First-principles data

Within r2SCAN, WCu6Al5 (#65) is found to have a formation energy of -0.1 eV atom⁻¹.
MgNi6Ga (#123) was studied in r2SCAN, where its DOS near EF (about ±0.2 eV) equals 0.573 states/eV per atom, its spin polarisation in the vicinity of the Fermi level equals -62.83 % and its maximum site-projected spin moment equals 0.522 μB.
VCoSi (#166) was studied in HSE06, where its Debye characteristic temperature from elastic data equals 568.2 K.
Within CHGNet 0.3.0 (machine-learned potential), Pt2CoRu5Al8 (#139) is found to have an average volume per atom of 14 Å^3/atom.
TaTiAlMo5 (I4mm) was studied in PBEsol, where its calculated energy gap equals 0.0 eV.
Within PBE+U, In3Co3V2O14 (#8) is found to have a net spin moment of 0.2 μB/atom.
PdS6Br2 (P-1) was studied in SOGGA11-X, where its calculated energy gap equals 4.0 eV.
WV2CN2 (I4/mmm) was studied in PET-OMat-S (machine-learned potential), where its formation energy equals -0.6 eV atom⁻¹.